formula, case, functional, remark, "log₁₀[r(1 Torr, 25 °C)/s⁻¹] for reaction from the gas phase (r per free site)", "log₁₀[r(1 Torr, 250 °C)/s⁻¹] for reaction from the gas phase (r per free site)", "log₁₀[r(1 Torr, 600 °C)/s⁻¹] for reaction from the gas phase (r per free site)"
(2×1)-reconstructed Si(100) surface with each dimer atom capped by a single Cl, "etch step (*Ge)(*Si)(*SiCl)SiCl + HCl(g) → (*Si)(*SiCl)SiCl2 + *GeH (HCl breaking the Si-Ge back bond; Ge in place of one of the site's Si neighbours), simulation box with 1.18 nm² in-plane area", transition-state theory on RPBE//r²SCAN+rVV10, r2SCAN+rVV10 missed its lab check on barriers, -35.4, -19.0, -10.1